DFT results

According to PBEsol ΔSCF on r2SCAN+rVV10 geometries, an I atom (bonded to 3 Ru of the surface) of reacted HI (split into I (on Ru) and H (on Ru)) on Ru(0001), with a quarter layer of O in hcp hollows (2×2) (coverage 0.99 per nm²) (remark: its lab check passed, but had no case like this; other products may be lower) has an I 3d5/2 core-level binding energy (CLBE, Fermi-level reference, aligned to one measured peak) of 619.79 eV.
At the PBEsol ΔSCF on r2SCAN+rVV10 geometries level, an I atom (bonded to C, and to 3 Mo of the surface) of intact adsorbed EtI on clean Mo(110) surface (adsorbate coverage of 0.89 per nm²) (remark: its lab check passed, but had no case like this; at best metastable, as a reacted form is lower) shows an I 3d5/2 core-level binding energy (CLBE, Fermi-level reference, aligned to one measured peak) of 620.60 eV.